DFT results

We ran r2SCAN on an H atom (neighbours Zn at 1.77 Å (which has 2 O), Zn at 1.95 Å (4 O), Zn at 2.05 Å (2 O); nearest O at 2.55 and 2.73 Å) at an O vacancy with one H 2.6 Å away (charge -1; as H on metal; the missing O was bonded to 1 Ga and 2 Zn; the metals nearest to the vacant site are Zn at 1.4 Å, Zn at 1.5 Å, Zn at 1.8 Å, Ga at 2.5 Å and Zn at 2.9 Å) in amorphous GaZnO_x (Ga/Zn = 1/5) (remark: such values missed their lab check, which had only other elements; a learned potential made the glass; it may ionize in a larger cell; metals trap two of the electrons, and in HSE06 such forms are almost never as stable as charge +1) and found that its C_Q (e²qQ/h) of ²H is 0.029 MHz and its electric-field-gradient (EFG) asymmetry η is 0.59.
We ran r2SCAN on a pair made of a H interstitial defect and a Zn-site vacancy (H_i–V_Zn) in zinc blende ZnSe (space group F-43m) (charge -1, C3v symmetry, local vibrational mode: the highest of 2, mainly a stretch of Se-H) and found that its ν_harm is 2265 cm-1, its harmonic vibrational frequency (64-site supercell, single k-point) is 2273 cm-1 and its harmonic frequency with the defect's H replaced by D is 1612 cm-1.
We ran RPBE//rev-vdW-DF2 on (CH3)3CNH2 on the (110) surface of molybdenum precovered with 2.7 CH2CHCH2 species per nm² (1.12 nm² cell) (remark: the same calculation in rev-vdW-DF2 missed its lab check on clean surfaces) and found that its E_ads (negative if bound) is 0.35 eV and its ΔE_ads relative to the clean surface (positive = weaker adsorption) is 0.71 eV.
We ran r2SCAN on a Ga atom (bonded to 4 O; 3.62 Å from the defect) at interstitial H (charge -1; as a hydroxyl; nearest metals Ga at 2.3 Å, Ga at 2.8 Å, Ga at 2.8 Å, Ga at 2.8 Å and Ga at 3.2 Å) in amorphous InGaO_x (In/Ga = 1/5) (remark: not checked against measurements; a learned potential made the glass; the structure isn't a minimum in HSE06; metals trap two of the electrons, and in HSE06 such forms are almost never as stable as charge +1; without the cell's charged background, about 0.2 eV higher per unit of positive charge; with the core hole its sign may differ) and found that its initial-state Ga 1s core-level shift (CLS) from the mean Ga binding energy in the defect-free film is -0.28 eV and its initial-state contribution to the Ga 1s binding energy shift, referenced to the same atom with no defect present is -0.03 eV.
We ran PBEsol on HSE06 geometries on a pair made of a Cr interstitial defect and a Ga substitutional (Cr_i–Ga_Si) in diamond cubic elemental silicon (space group Fd-3m) (charge +1, spin 2, about Cs symmetry, nucleus: Ga with 4 Si at 2.33 to 2.54 Å and 1 Cr at 2.46 Å, part of the defect, 2.46 Å from the atom with the most spin) (remark: the isotropic part lacks core polarization) and found that its isotropic hyperfine parameter a(⁶⁹Ga) is -8.14 MHz and its ⁶⁹Ga anisotropic hyperfine parameter b (A∥ = a + 2b) is -4.44 MHz.
When tantalum trialuminide (space group I4/mmm) (D022 structure, under a constant hydrostatic tension of 2 GPa, in tension along [100], other stresses relaxed, stress and strain counted from the hydrostatic state) is calculated with r2SCAN (remark: past the first instability in r2SCAN), the lowest phonon frequency at 13.8% tensile strain (small-supercell wavevectors, translational modes excluded, negative if imaginary) is -0.68 THz.
When the gas-phase reaction CoCp2 + Si(OCH3)(OSiH3)3 → Co(CH3O)Cp + Si(OSiH3)3(cyclo[CHCHCHCHCH]) (second reactant: a molecular model of a methoxy group; surface modeled: silica) is calculated with transition-state theory with Eckart tunneling on ωB97M-V//ωB97X-D3(BJ) (remark: not checked against measurements; another of the model's groups binds in the highest saddle, which may lie too low; needs a change of spin, so may be far slower; another path, which needs no crossing of spins, may set the rate), the log10(k/k_coll) at 100 °C, quartet path, high-pressure limit is -24.0, the log10(k/k_coll) at 200 °C, quartet path, high-pressure limit is -20.4, the log10(k/k_coll) at 300 °C, quartet path, high-pressure limit is -18.0 and the log10(k/k_coll) at 400 °C, quartet path, high-pressure limit is -16.3.
When a pair made of substitutional Y on the Zr site and substitutional Y on the Zr site (Y_Zr–Y_Zr) in hafnium zirconate (space group Pc) (polar orthorhombic phase, Hf and Zr in alternate (001) planes, charge -1, spin 1/2, about C1 symmetry, nucleus: Zr with 7 O at 1.98 to 2.27 Å, 3.09 Å from the atom with the most spin) is calculated with HSE06 (remark: this charge is never the stable one), the C_Q(⁹¹Zr) is 26.6 MHz, the EFG asymmetry (V_xx − V_yy)/V_zz is 0.65, the ∫(ρ↑ − ρ↓) dV over the atom's Voronoi cell is -0.006 electrons, the PAW-sphere s spin population of the atom is -0.001 electrons and the d contribution to the site's PAW-sphere spin magnetisation is -0.004 electrons.
When the Cl dopant at the O site of amorphous In-Ga-O with cation ratio In:Ga = 1:1 (at an O site originally bonded to Ga at 1.83 Å, In at 2.09 Å, In at 2.10 Å) is calculated with r2SCAN (remark: a learned potential made the glass; not checked against measurements; one site in one model; includes a lasting rearrangement of the glass), the O-vacancy filling reaction energy vs. ½Cl2 (q_empty = 0, q_filled = +1, E_F at CBM, favorable below zero) is -2.90 eV and the O-vacancy filling reaction energy vs. ½Cl2 (q_empty = +2, q_filled = +1, E_F at CBM, favorable below zero) is -1.87 eV.
When substitutional Cd on the Al site (Cd_Al) in magnesium aluminium oxide spinel (with the pure elements as reservoirs) is calculated with rev-vdW-DF2 with HSE06 band edges (remark: not converged with the cell's size; not checked against measurements), the defect formation enthalpy with the Fermi energy at midgap is 6.48 eV and the defect charge state q (E_F at midgap) is -1 e.
When the H3PO4-induced splitting of the Si–N bond in a water-solvated silicon nitride cluster (Si(NH2)(OH)2-NH2) (3 further explicit waters, etchant at 1 mol/L, associative path) is calculated with ωB97M-V/SMD//B3LYP-D4 (remark: this method missed its lab check), the electronic energy of the adduct intermediate IM2 with respect to the separated reactants is -102.2 kJ mol⁻¹, the electronic energy of the second saddle point (H transfer) relative to the separated-reactant asymptote is -98.3 kJ mol⁻¹ and the electronic energy ΔE of the third reaction intermediate (adduct) measured from the separated reactants is -159.4 kJ mol⁻¹.
We ran PBEsol on a Pd adatom on Rh(110) and found that its nearest-neighbour distance to Rh at the saddle point for the most facile hop is 2.47 Å, its transition-state height above the clean surface's topmost atom, for the lowest-barrier hop is 1.39 Å, its q_Bader at the saddle point of the easiest hop is -0.07 e and its magnitude of the adatom's Hirshfeld magnetic moment (spin only) at the easiest hop's transition state is 0.00 μB.
We ran transition-state theory with Eckart tunneling on ωB97M-V//ωB97X-D3(BJ) on the gas-phase addition Mo((CH3)3CN)2Cl2 + SiH2Cl2 → Mo(SiH2ClNC(CH3)3)((CH3)3CN)Cl3 (remark: not checked against measurements; part of the path wasn't followed, so the barrier may be higher; may be far slower at low pressure) and found that its common logarithm of the high-pressure limiting rate coefficient in cm³ molecule⁻¹ s⁻¹ at 100 °C is -25.9, its common logarithm of the high-pressure limiting rate coefficient in cm³ molecule⁻¹ s⁻¹ at 200 °C is -23.9, its common logarithm of the high-pressure limiting rate coefficient in cm³ molecule⁻¹ s⁻¹ at 300 °C is -22.6 and its common logarithm of the high-pressure limiting rate coefficient in cm³ molecule⁻¹ s⁻¹ at 400 °C is -21.6.
We ran r²SCAN+rVV10 on the etch reaction CuCl(s) + H2(g) → CuH(g) + HCl(g) of bulk CuCl (space group F-43m) and found that its total reaction energy per atom removed is 3.69 eV.
We ran r²SCAN on HSE06 geometries on Ta on Ge's site in diamond-cubic Ge (space group Fd-3m) (at the measured lattice, charge -1, spin 1, about Td symmetry, nucleus: Ge with 4 Ge at 2.44 to 2.45 Å, 6.19 Å from the atom with the most spin, mean of 12 alike) and found that its ∫(ρ↑ − ρ↓) dV over the atom's Voronoi cell is 0.005 electrons.
We ran LAK on r²SCAN geometries on an O atom (bonded to 2 Ga and 1 Zn; 3.87 Å from the defect) at an O vacancy holding two H (charge +2; as one H on metal and a hydroxyl; the missing O was bonded to 1 In, 1 Ga and 1 Zn; nearest metals Ga at 2.1 Å, Zn at 2.2 Å, In at 2.7 Å, Ga at 2.8 Å and Zn at 3.1 Å) in amorphous In-Ga-Zn oxide (In:Ga:Zn = 1:4:1) (remark: such values missed their lab check; a learned potential made the glass) and found that its oxygen-17 quadrupolar coupling C_Q is 5.76 MHz.